Computed values

Formula	Space group	System	Theory	Remark	Result
Rh(hfac)(CO)2 adsorbed on Rh(111) precovered with 2.5 I per nm²	-	1.57 nm² cell, hfac: hexafluoroacetylacetonate	r2SCAN+rVV10//rev-vdW-DF2	the same calculation in rev-vdW-DF2 missed its lab check on clean surfaces; the slab's lower magnetic state isn't used	adsorption energy (negative values indicate binding) -4.12 eV; ΔΔE_ads vs. clean surface (positive = weaker binding) 0.13 eV
monoclinic zirconium(IV) oxide	P2_1/c	Tc_Zr, charge -1, spin 1, about C1 symmetry, nucleus: Tc with 6 O at 2.00 to 2.22 Å, part of the defect and with the most spin	PBEsol on HSE06 geometries	not checked against measurements	eQV_zz/h for the technetium-99 nucleus -49.1 MHz
amorphous InGaZnO4 generated with a cooling rate of 3 K/ps	-	O atom (neighbours Zn at 1.87 Å (which has 4 O), Ga at 1.93 Å (5 O), In at 2.09 Å (5 O)), undefected host, quenched structure no. 5, broadening width 1 eV, energies corrected to reproduce the experimental peak in ZnO	r2SCAN with half a core hole	such values missed their lab check; a learned potential made the glass	O K-edge absorption onset at a cross section of 0.25 Mb 531.24 eV; O K-edge XAS centroid (528–548 eV) 539.08 eV; energy position of peak 1 of 3 in the O K-edge X-ray absorption near-edge structure 534.9 eV; energy position of oxygen K-edge XANES peak 2 of 3 539.8 eV; energy of the 3rd of 3 absorption maxima at the oxygen K edge 543.8 eV
Ir atom dissolved interstitially in amorphous AlN	-	charge state q = +1, lowest-energy site per supercell, averaged over supercells	r2SCAN	this method missed its lab check; a learned potential made the glass	distance between Ir and the closest atom 2.00 Å
Si-N bond cleavage in Si(NHSiH3)(NH2)2-NHSiH3 (silicon nitride cluster model) by HO2⁻ in water, O-O bond of HO2⁻ retained	-	with 3 extra explicit water molecules and 1 M etchant, via an associative route other than the lowest route identified	ωB97M-V/C-PCM//B3LYP-D4	this method missed its lab check; ωB97M-V's Si-N barriers are far below those from measured etch rates	Gibbs free energy barrier at 25 °C (largest rise from the reactants or any preceding minimum) 65.3 kJ mol⁻¹
an extra Rh atom in amorphous SiO2 with one OH group to six Si	-	charge +2, Fermi level at mid-gap, mean over cells' lowest sites	HSE06 on r2SCAN geometries	not checked against measurements; the glass is a bond-switching model	dissolution energy with respect to a free Rh atom -0.19 eV
H:Si(110) surface	-	reaction Si(SiH3)4(g) + H* → Si(SiH3)3* + SiH4(g) (exchange with a surface group; the two bonds swap partners) at a surface Si atom, 1.25 nm² supercell	r2SCAN+rVV10	-	ZPE contribution to the adsorption energy of the intact reactant 0.00 eV; vibrational zero-point energy of the separated products relative to the separated reactants -0.04 eV
pristine palladium (111) substrate	-	C atom (in CO; bonded to O, and to 3 Pd of the surface) of reacted Mo(CO)6 (split into C5MoO5 (on Pd) and CO (on Pd)), adsorbate coverage of 0.95 per nm²	RPBE ΔSCF on r2SCAN+rVV10 geometries	not checked against measurements; other products may be lower	C 1s core-level shift (work function of the adsorbate-free surface added) with respect to C bound to O and Mo in gaseous molybdenum hexacarbonyl -2.43 eV
(2×1)-reconstructed Si0.5Ge0.5(100) surface with each dimer atom terminated by one hydrogen atom	-	etch step (*Si)SiH3 + *Ge-H → *Si-*Ge + SiH4(g) (SiH4 leaving, with a neighbour's H; once the site has reacted with 2 H2), Si site with initial bond lengths Si–H 1.48, 1.49, 1.49 Å and Si–Si 2.35 Å, 2.35 Å bond cleaved, 1.22 nm² cell	HSE06-D3(BJ)//r2SCAN+rVV10	not checked against measurements; may include the relief of strain in an etched pit; one random arrangement of the alloy	energy change to the adsorbed products prior to desorption 1.84 eV
α-quartz silicon(IV) oxide	P3_221	Mg_Si-K_i associate, lowest-energy configuration for each charge state	r2SCAN	not checked against measurements	(0/-1) defect level above the top of the valence band 1.58 eV
3-atom Ir cluster on the bare m-WO3(001) surface	-	lowest-energy structure found, unreacted with the surface	r2SCAN+rVV10	this method missed its lab check; an atom lies within the surface	energy gain per atom on clustering of isolated adatoms (positive if clustering is favorable) 0.73 eV; detachment energy of one atom to an isolated adatom 1.51 eV
amorphous In-Ga-Zn oxide (In:Ga:Zn = 1:4:1)	-	O atom (bonded to 3 Ga; 2.74 Å from the defect) at an O vacancy (charge 0; the missing O was bonded to 2 Ga and 1 Zn; nearest metals Zn at 1.3 Å, Ga at 1.5 Å, Ga at 2.9 Å, Ga at 3.2 Å and Ga at 3.3 Å)	LAK on r2SCAN geometries	such values missed their lab check; a learned potential made the glass	oxygen-17 quadrupolar coupling C_Q 4.69 MHz